| Crystal | Symmetry | System | Theory | Remark | Result |
|---|---|---|---|---|---|
| magnesium metavanadate | #12 | Ti at the vanadium position (Ti_V), 1/12 substitution | MS1 | - | net spin magnetization integrated over the cell 1 Bohr magnetons; maximum site-projected spin moment 0.496 Bohr magnetons |
| InSb3S6 | Cmc21 | neutral In vacancy, 40-atom cell | rVV10 | - | average nearest-neighbor outward relaxation at the defect site -0.138 Å; maximum host-atom displacement 0.887 Å |
| Y2GaSnGe | #11 | neutral missing Ga atom (v_Ga), relative to the pure elements, supercell of 30 atoms | rev-vdW-DF2 | doubtful: it includes the strain energy of another functional's geometry | defect formation enthalpy ΔH_f 1.0 eV |
| KAg3Te2 | #12 | (110)-oriented surface, t_film = 8.6 Å | DFT-r2SCAN | - | calculated minimum direct energy gap 1.215 eV |
| AuGeTe4 | - | film with its surfaces parallel to the (100) planes, ca. 10 Å thick, in the ordered crystal's own setting, outermost Te sites occupied by Se | DFT-r2SCAN | doubtful | mean density of states in a window of roughly ±0.2 eV centred on E_F 0.434 states/eV per atom |
| Ti3Bi | #140 | - | PET-OMAD-S (machine-learned potential) | without LO-TO splitting | top zone-centre optical mode 333 1/cm |
| Sr4IrO6 | #167 | Sn at the Ir position (Sn_Ir), 1/4 substitution | r²SCAN+rVV10 | - | substitutional energy -2.7 eV |
| Sr3Ga3Ge2TaO14 | #150 | neutral missing Ge atom (v_Ge), supercell size: 46 atoms | DFT-PBEsol | - | calculated HOMO-LUMO energy gap ΔE_HL 0.000 eV |